Calculated properties

| Crystal | Space group | System | Method | Remark | Result |
|---|---|---|---|---|---|
| AlTa2C | R3m | (11-20) face, film thickness 9.2 Å | HSE06 | - | average DOS within approximately ±0.2 eV of the Fermi level 0.335 states/eV per atom |
| MoTaN2 | P2 | - | LDA | - | theoretical bandgap energy 0.0 eV |
| KBiSTe | R3m | - | LDA | doubtful | reciprocal of the direction-averaged inverse hole effective mass 2.115 m0 |
| Al4Mg8Ba | I4/mmm | Al_Mg⁰ center (10-fold site), 52-atom cell, μi = μi(pure element) | r²SCAN+D3(BJ)+SOC | doubtful: it includes the strain energy of another functional's geometry | formation energy E_f 0.0 eV |